Calculated properties

## thermal atomic layer deposition of Rh on the (111) face of rhodium from (η4-buta-1,3-diene)(η5-cyclopentadienyl)rhodium(I) followed first by O2 and then by H2, doses: 10 Pa for 2 s then 100 Pa for 10 s then 100 Pa for 10 s, with 5 s purges
a mean-field microkinetic model on optB88-vdW//rev-vdW-DF2 (worse than guessing on published processes) results
remark: this model missed its lab check; the precursor already loosens a ligand as it lands; the model has no sink for the precursor's carbon, so any that stays limits growth; no growth of Rh; that may be false, as this functional puts deposition too far uphill; not yet steady
net Rh deposition per ALD cycle at 100 °C: 0.038 atoms/nm²